DFT results

When YPd4Ga3 [R3] is calculated with r2SCAN, the heat of formation is -0.73 eV per atom.

We ran HSE06 on ordered Rb₃AsTe₀.₅Se₁.₅S₂ [No. 8] and found that its heat of formation is -0.89 eV per atom.

When the (001) surface of Fe9Ga7 [Cmmm] is calculated with r2SCAN, the surface energy γ is 1.63 J m-2.

We ran r²SCAN+rVV10 on PdGeSb2S6 [P-1] and found that its calculated direct gap Eg^dir is 1.48 eV.